Calculated properties

We ran MS-B86bl on Cu$_{2}$SiO$_{4}$ (I$\bar{4}$2d, No. 122) (biaxial ε$_{∥}$ = +0.8%, (001) plane) and found that its net spin moment is 0.29 μB per atom. When LaPt$_{2}$GaGe (I4mm, No. 107) is calculated with DFT-LDA, the calculated band gap E$_{g}$ is 0.00 eV. When Sc$_{2}$IrAg (Fm$\bar{3}$m, No. 225) is calculated with LAK, the electronic DOS in a window of about ±0.2 eV centered on the Fermi energy is 0.502 states/eV per atom and the avg. Fermi velocity v$_{F}$ is 5.137 10⁵ m/s. We ran hybrid DFT (HSE06) on TiIr3 (P63/mmc) (remark: doubtful: it includes the strain energy of another functional's geometry) and found that its formation energy is -0.80 eV atom⁻¹. We ran MACE-MPA-0 (machine-learned potential) on Mg4Se3O (P-43m) (remark: without LO-TO splitting) and found that its top zone-centre optical mode is 384 cm^-1. We ran DFT (PBEsol) on MgLaSc2Pt2 (C2/m) and found that its calculated band gap E$_{g}$ is 0.00 eV. When Pd$_{2}$NiSn (Fm$\bar{3}$m, No. 225) is calculated with LAK, the formation energy is -0.20 eV atom⁻¹. When In$_{5}$P$_{4}$Sb (I$\bar{4}$, No. 82) is calculated with hybrid DFT (HSE06), the V/N is 27.3 Å³/atom.